Simulation summary

r2SCAN gives CuMgMn3Ti3O12 [P1, no. 1] a volume of 10.3 Å³ per atom.
PBE predicts that intermetallic HfPtSn [F-43m, no. 216] has a density of 12.55 g/cm³, an energy above competing phases of -172 meV/atom and a cohesive energy of 6.00 eV/atom.
PBE gives CsBiSe2 (cesium bismuth selenide) [R-3m, no. 166] a volume of 35.0 Å³ per atom.
r2SCAN+rVV10 predicts that LiAuI2 (lithium gold iodide) [P4_222, no. 93] has a volume of 33.0 Å³ per atom.
PBE gives intermetallic Re3Os4Pd [P-6m2, no. 187] a calculated band gap of 0.00 eV.
r2SCAN+U gives NiMnF6 (nickel manganese fluoride) [P-31c, no. 163] a largest atomic moment of 2.56 μB, a magnetisation of 0.66 T and a lead of parallel spins over the best other order of 6 meV per magnetic atom. Measurements on NiMnF6 (LiSbF6 type, R-3) find a saturation moment per atom of 0.569 μB (4.2 K, magnetization vs 1/H).
r2SCAN predicts that La2PtSi2 (lanthanum platinum silicide) [Cmcm, no. 63] has a density of 7.34 g/cm³, an energy above competing phases of 36 meV/atom, a cohesive energy of 5.62 eV/atom and a states at Fermi level of 0.48 per eV per atom.
r2SCAN+rVV10 gives Mg2In2Se5 (magnesium indium selenide) [P-3m1, no. 164] a formation energy of -1.03 eV per atom.
r2SCANh predicts that alpha-AgF2 has a largest atomic moment of 0.57 μB, a magnetisation of 0.00 T and a lead of parallel spins over the best other order of -42 meV per magnetic atom. As measured, it has an ordered moment of 0.66 μB (orthorhombic, for Ag, 4.2 K).
rev-vdW-DF2 gives Ta2Se (tantalum selenide) [P4/nmm, no. 129] a density of 12.90 g/cm³ and a states at Fermi level of 0.685 per eV per atom.
B3LYP gives RbF3 (rubidium fluoride) [R-3m, no. 166] a volume of 25.5 Å³ per atom.
r2SCAN gives RbInH4 (rubidium indium hydride) [I4_1/a, no. 88] a formation energy of -0.13 eV per atom.
PBEsol+DMFT at 1200 K with a fixed double counting gives FeCo2Be [Fm-3m] (double counting: fixed, kelvin: 1200) a magnetic ions' share of the states at the poorer edge of the gap by DMFT, taken as 0 if there is no gap or a wide band sets it of 0.0 %.
r2SCAN predicts that Sc3BeSi5 (scandium beryllium silicide) [P-62m, no. 189] has a net magnetic moment of 0.00 μB per atom.
r2SCAN+rVV10 predicts that AgGaTe2 [P-4m2] has a density of 5.95 g/cm³, an energy above competing phases of 32 meV/atom and a cohesive energy of 3.07 eV/atom. When AgGaTe2 (I-42d) is measured, the cohesive energy is 2.81 eV per atom (heat of atomization). When AgGaTe2 (chalcopyrite, I-42d) is measured, the density is 5.96 g/cm³.
HSE06 gives SrIF [P4/nmm, no. 129] a formation energy of -3.02 eV per atom.
r2SCAN+rVV10 predicts that HAsO3 [Cm, no. 8] has a calculated band gap of 3.45 eV.
r2SCANh gives K2MnCl5 (potassium manganese chloride) [P4/mmm, no. 123] a calculated least direct gap of 1.94 eV and a density of 2.23 g/cm³.
r2SCAN+rVV10 gives TeO2 [P2_1/c, no. 14] a density of 5.42 g/cm³, an energy above competing phases of 25 meV/atom and a cohesive energy of 3.83 eV/atom. Measurements on TeO2 (P41212) find a cohesive energy of 3.57 eV per atom (heats of formation). Measurements on TeO2 (paratellurite, P41212) find a density of 6.018 g/cm³ (298 K, X-ray diffraction).
r2SCAN gives SiN2H2 [I-42d] a volume of 9.2 Å³ per atom.
PBE gives Na4SnS4 (sodium tin sulfide) [P-42_1c, no. 114] a formation energy of -0.98 eV per atom.
r2SCAN+U+rVV10 predicts that V3TeCl7 [P3m1, no. 156] has a density of 3.27 g/cm³ and an energy above competing phases of 142 meV/atom.
r2SCAN gives NbRhSb [P63mc] a volume of 19.5 Å³ per atom.
r2SCAN+U+rVV10 gives SrCaMnAlO5 [Cm, no. 8] an energy above competing phases of 19 meV/atom.
PBE gives RhAs3 [Im-3] a net magnetic moment of 0.00 μB per atom.
r2SCAN predicts that BeAlSiO4F [Cc] has a density of 3.36 g/cm³ and a cohesive energy of 6.24 eV/atom.
PBEsol predicts that NdSn4Sb4 (neodymium tin antimonide) [P3m1, no. 156] has a formation energy of -0.24 eV per atom.
HSE06 predicts that Na2CdSe2 (sodium cadmium selenide) [C2/c, no. 15] has a formation energy of -1.00 eV per atom.
PBEsol+DMFT at 600 K gives CaFeN2 [I-42d] (double counting: following, kelvin: 600) a magnetic ions' share of the states at the poorer edge of the gap by DMFT, taken as 0 if there is no gap or a wide band sets it of 0.0 % and a mean lasting moment of the Fe atoms by DMFT of 1.1 μB.
r2SCAN predicts that BaLaCo2O6 (barium lanthanum cobalt oxide) [P4_2/mmc, no. 131] has a volume of 11.6 Å³ per atom.
HSE06 predicts that RbXeF5 [Cm, no. 8] has a calculated band gap of 5.49 eV.
PBE gives α-Ta5Si3 [I4/mcm] a density of 12.81 g/cm³, an energy above competing phases of -57 meV/atom, a cohesive energy of 7.41 eV/atom and a states at Fermi level of 0.37 per eV per atom. Experiment gives it a density of 13.03 g/cm³ (α, B3Cr5 type).